Simulation summary

When an O atom (bonded to 3 Ga at 1.83 to 1.89 Å) in a-InGaZnO4 cooled at a rate of 270 × 10¹² K/s (sample 5, generated by quenching, no defect introduced) is calculated with LAK on r2SCAN geometries (remark: such values missed their lab check; a learned potential made the glass), the quadrupole coupling C_Q of ¹⁷O is 5.09 MHz.